DFT results

When VWSi4 [Cmmm] is calculated with MACE-MPA-0 (machine-learned potential), the cell volume per atom is 13.2 A^3/atom. When Ru3Ir5 [Amm2] (-1.2% biaxial strain in the (001) plane) is calculated with LAK (remark: doubtful: the k-mesh, or the interpolation on it, may be too coarse), the mean density of states in a window of roughly ±0.2 eV centred on E_F is 0.903 states/eV per atom.